post-perovskite GeMgO3 (space group Cmcm, No. 63) | r2SCAN meta-GGA | O rms vibrational amplitude per axis at 0 K 5.0 pm | O rms vibrational amplitude per axis at room temperature 6.7 pm | Mg rms vibrational amplitude per axis at 0 K 6.1 pm | Mg rms vibrational amplitude per axis at room temperature 11.8 pm | Ge rms vibrational amplitude per axis at 0 K 3.3 pm | Ge rms vibrational amplitude per axis at room temperature 5.7 pm